Computed values

- clean Rh(111), surface Rh atom (bonded to 9 Rh, and to O and Ru of the adsorbate; 0.1 Å above the adsorbate-free surface's top heavy atom) beside reacted RuO4 (split into O3Ru (on Rh) and O (on Rh)), coverage 1.01 per nm²: r2SCAN ΔSCF on r2SCAN+rVV10 geometries (remark: its lab check passed, but had no case like this; other products may be lower) Rh 3d5/2 core-level binding energy relative to EF (calibrated against one experimental peak) 307.21 eV, ΔBE(Rh 3d5/2) vs. the substrate peak -0.01 eV, ΔBE_initial(Rh 3d5/2) vs. substrate peak -0.11 eV, final-state component of the Rh 3d5/2 CLS (referenced to the substrate line) 0.10 eV